wurtzite CoO(0001) (5.7 bridging OH/nm²) as oxidised cobalt, relative to amorphous SiO2 (4.1 OH/nm²), initial uptake of bis(cyclopentadienyl)dimethylhafnium with no inhibitor, p_precursor = 10 Pa; transition-state theory on rev-vdW-DF2//r²SCAN+rVV10 (no better than guessing on published processes) (remark: this method missed its lab check on sticking probabilities; first steps on ideal surfaces, not a film's selectivity; one patch of a glass that a learned potential made; the slab has a lower form; this approach missed its lab check on selectivity; this method nearly closes the oxide's gap; uptake on oxidised Co is rough); log10 of the uptake rate on oxidised Co over that on SiO2 at 150 °C -3.8; log10 of the uptake rate on oxidised Co over that on SiO2 at 250 °C -4.7; log10 of the uptake rate on oxidised Co over that on SiO2 at 350 °C -4.6